cubic Rh3 Ru1 (space group Pm-3m, #221) / r²SCAN / Ru 4d PDOS per atom integrated over occupied states: 7.1 / mean energy of the filled ruthenium 4d states measured from the Fermi level: -2.93 eV / Rh 4d PDOS per atom integrated over occupied states: 8.1 / mean energy of the filled rhodium 4d states measured from the Fermi level: -3.30 eV
hexagonal Al3 Cr1 Sc3 Si2 (space group P-62m, #189) / r²SCAN / Sc 3d PDOS per atom integrated over occupied states: 1.9 / mean energy of the filled scandium 3d states measured from the Fermi level: -2.21 eV / Cr 3d PDOS per atom integrated over occupied states: 5.2 / mean energy of the filled chromium 3d states measured from the Fermi level: -2.17 eV / Al 3p PDOS per atom integrated over occupied states: 2.4 / mean energy of the filled aluminum 3p states measured from the Fermi level: -3.65 eV